Computed values

aluminum nitride (10-10) contacted by Nb2Se(100) by r²SCAN+rVV10 with HSE06 band edges (remark: this method failed a lab check: a barrier's change between two metals on one substrate) => n-type Schottky barrier height 2.94 eV, p-type Schottky barrier height 2.71 eV